When AlMe2(OiPr) adsorbed on hydroxylated monoclinic HfO2(-111), with 2.3 terminal OH and 2.3 bridging OH per nm² (molecular adsorbate, areal density 0.76 nm⁻²) is calculated with r2SCAN+rVV10, the maximum change in C–O bond length upon adsorption is 0.041 Å.